Computed values

Q: What does r2SCAN give for TaNbP2 (#44)?
A: The average energy of the filled Ta d states is -3.10 eV.